| crystal | symmetry | method | result |
|---|---|---|---|
| C$_4$H$_9$NaO$_7$ | P$\bar{1}$, no. 2 | r2SCAN+rVV10 | elastic constant (C11) 37.0 GPa; elastic constant (C12) 11.0 GPa; elastic constant (C13) 27.0 GPa; elastic constant (C22) 27.7 GPa; elastic constant (C23) 15.8 GPa; elastic constant (C33) 74.4 GPa |
| MoSr$_3$LiO$_6$ | C2/c, no. 15 | r2SCAN+U | elastic constant (C44) 46.8 GPa; elastic constant (C55) 63.4 GPa; elastic constant (C66) 46.8 GPa; elastic constant (C15) 2.9 GPa; elastic constant (C25) -16.7 GPa; elastic constant (C35) -3.7 GPa |
| Y$_3$LaS$_6$ | P2$_1$/m, no. 11 | DFT-r2SCAN | elastic constant (C11) 124 GPa; elastic constant (C12) 38.2 GPa; elastic constant (C13) 54.0 GPa; elastic constant (C22) 131 GPa; elastic constant (C23) 51.6 GPa; elastic constant (C33) 134 GPa |
| AlGaAg$_2$Y$_4$ | R$\bar{3}$m, no. 166 | DFT-r2SCAN | elastic constant (C11) 120 GPa; elastic constant (C12) 51.5 GPa; elastic constant (C13) 43.7 GPa; elastic constant (C33) 125 GPa; elastic constant (C44) 31.8 GPa; elastic constant (C14) -5.3 GPa |
| IrTe$_2$S$_6$ | C2/m, no. 12 | r2SCAN+rVV10 | elastic constant (C46) -0.1 GPa |
| GaSrSbO | P6$_3$mc, no. 186 | DFT-r2SCAN | elastic constant (C11) 114 GPa; elastic constant (C12) 41.5 GPa; elastic constant (C13) 23.8 GPa; elastic constant (C33) 78.8 GPa; elastic constant (C44) 25.7 GPa |
| AlZn$_5$Au$_4$ | C2/m, no. 12 | DFT-r2SCAN | elastic constant (C11) 148 GPa; elastic constant (C12) 120 GPa; elastic constant (C13) 106 GPa; elastic constant (C22) 167 GPa; elastic constant (C23) 83.4 GPa; elastic constant (C33) 160 GPa |
| Ba2Rh3IrSn4 | P-4m2 | DFT-r2SCAN | elastic constant (C11) 130 GPa; elastic constant (C12) 66.4 GPa; elastic constant (C13) 79.5 GPa; elastic constant (C33) 111 GPa; elastic constant (C44) 37.8 GPa; elastic constant (C66) 25.8 GPa |
| Mg$_3$AgSe$_4$ | Pm$\bar{3}$m, no. 221 | DFT-r2SCAN | elastic constant (C11) 131 GPa; elastic constant (C12) 39.2 GPa; elastic constant (C44) 36.9 GPa |
| Ba2SrSi6 | P6/mmm | DFT-r2SCAN | elastic constant (C11) 68.9 GPa; elastic constant (C12) 63.3 GPa; elastic constant (C13) 32.0 GPa; elastic constant (C33) 99.6 GPa; elastic constant (C44) 41.5 GPa |
| NiCuF$_4$ | P2$_1$/c, no. 14 | r2SCAN+U | elastic constant (C46) -25.4 GPa |
| Ca4Rh7Sb6 | Im-3m | DFT-r2SCAN | elastic constant (C11) 184 GPa; elastic constant (C12) 70.2 GPa; elastic constant (C44) 70.6 GPa |
| InIr$_3$Sc$_2$ | P$\bar{3}$m1, no. 164 | DFT-r2SCAN | elastic constant (C11) 321 GPa; elastic constant (C12) 128 GPa; elastic constant (C13) 118 GPa; elastic constant (C33) 329 GPa; elastic constant (C44) 86.6 GPa; elastic constant (C14) 16.5 GPa |
| Co7(HPO4)4(PO4)2 | P-1 | r2SCAN+U | elastic constant (C45) -2.3 GPa; elastic constant (C46) -0.6 GPa; elastic constant (C56) -1.4 GPa |
| Y2Ni3AgSn4 | P-4m2 | DFT-r2SCAN | elastic constant (C11) 155 GPa; elastic constant (C12) 60.1 GPa; elastic constant (C13) 89.6 GPa; elastic constant (C33) 139 GPa; elastic constant (C66) 34.8 GPa |
| Ir$_2$Ca | P6$_3$/mmc, no. 194 | DFT-r2SCAN | elastic constant (C11) 313 GPa; elastic constant (C12) 142 GPa; elastic constant (C13) 111 GPa; elastic constant (C33) 309 GPa; elastic constant (C44) 63.6 GPa |